Computed values

Compound & Case & Method & Remark & Result \\
\hline
ZrO₂:Be (3.12 cat%) in the monoclinic P21/c phase with compensating V_O on 1.56% of sites & clamped to the polar phase's (001) plane at +2% biaxial strain, in its own lowest orientation, one quasi-random Zr31BeO63 cell & PBEsol & not checked against measurements & mean static permittivity (at fixed strain) 20.2; static permittivity normal to the film (at fixed strain, with its long axis in the film's plane and its twofold axis in the film's plane) 22.4; mean optical permittivity 5.20; lowest principal static permittivity (at fixed strain) 17.1; middle principal static permittivity (at fixed strain) 21.1; highest principal static permittivity (at fixed strain) 22.4 \\
pristine TiN (100) facet & C atom (bonded to 3 H and N; one of 2 alike) of intact adsorbed SiMe3(NMe2), coverage 0.86 per nm² & r2SCAN on r2SCAN+rVV10 geometries & - & Bader charge of C (ground state) 0.28 e \\
the aqueous cleavage of the B-O bond of B(OH)2-OB(OH)2 (a cluster model of B2O3) by H3PO4 & 3 further explicit waters, etchant at 1 mol/L, associative path & PBE0-D3(BJ)/SMD//B3LYP-D4 & this method missed its lab check; in ωB97M-V/SMD it lies below a neighboring minimum, so is no barrier from that side & Gibbs energy of the second transition state relative to the separated reactants (H transfer, 25 °C) 38.0 kJ/mol \\
NO(ads) on Si-terminated MoSi₂(112), tetragonal phase & - & r2SCAN+rVV10//rev-vdW-DF2 & the same calculation in rev-vdW-DF2 missed its lab check; the surface itself rearranges & adsorption energy (negative if bound) -2.55 eV; formation energy (against NH3(g), H2O(g) and H2(g)) 1.91 eV \\